Simulation summary

Formula; System; Functional; Binding energy of occupied level 7, counted from the highest, with levels of like energy grouped [eV]
gaseous CHClBr2; name: dibromochloromethane; G0W0@ωB97X-D3(BJ)//ωB97X-D3(BJ); 16.6